{"formula": "BaAl3GaO7", "sg": "P63", "xc": "MACE-MPA-0 (machine-learned potential)", "incompressibility [GPa]": 145}
{"formula": "Zr3CoPtNiAl3", "sg": "P3", "case": "neutral aluminum antisite on the zirconium site, 27-atom host supercell", "xc": "r2SCAN+rVV10", "density of states within about 0.4 eV of the Fermi energy [states/eV per atom]": 0.460}
{"formula": "ordered In0.25Ga0.75VO4", "sg": "C2", "xc": "PBEsol", "remark": "doubtful", "directionally averaged hole effective mass (harmonic mean) [m_e]": 1.101}
{"formula": "Ti5Se4", "sg": "I4/m", "case": "Gd substituting for Ti (12-fold site), 1 in 15", "xc": "SevenNet-l3i5 (machine-learned potential)", "energy of substitution [eV]": 1.07}